Simulation summary

the (10-10) In2S surface (P31m) (d_slab = 5.7 Å) was studied in BEEF-vdW, where its VBM depth below vacuum equals 4.14 eV.

Within vdW-DF2, the (11-20) HgCdMg2Te4 surface (P3m1) (d_slab = 11.4 Å) is found to have a VBM depth below vacuum of 5.38 eV.

the (11-20) InSiO3 surface (P-31m) (d_slab = 4.8 Å) was studied in LDA, where its VBM depth below vacuum equals 7.28 eV.

Within PBEsol, the (110) surface of Cd2SPo (I-42d) (4.4 Å film) is found to have a VBM depth below vacuum of 5.44 eV.

the (11-20) Si4CGe3 surface (P3m1) (d_slab = 9.2 Å) was studied in r²SCAN+rVV10, where its VBM depth below vacuum equals 5.01 eV.

Within r2SCAN, the (100) tetragonal AuCsBr3 perovskite surface (I4/mmm) (d_slab = 3.8 Å) is found to have a VBM depth below vacuum of 5.89 eV.

The (11-20) surface of Ca2AgAuAs2 (P-6m2) (6.6 Å film) was studied in r²SCAN+SOC, where its VBM depth below vacuum equals 4.42 eV.

The (010) surface of In4AlP2Sb3 (Cm) (4.4 Å film) was studied in HISS, where its VBM depth below vacuum equals 5.72 eV.

Within PBEsol, the (001) surface of ZnSb2 (P21/c) (8.6 Å film) is found to have a VBM depth below vacuum of 4.46 eV.

the (001) BiScO3 surface (Pnma) (d_slab = 11.1 Å) was studied in r2SCAN, where its VBM depth below vacuum equals 5.10 eV.

the (010) Sr2ZnPBi surface (P2_1/m) (d_slab = 4.5 Å) was studied in HSE06, where its VBM depth below vacuum equals 4.33 eV.

The (100) surface of MgCdSSe (Pmn21) (8.3 Å film) was studied in HSEsol, where its VBM depth below vacuum equals 6.73 eV.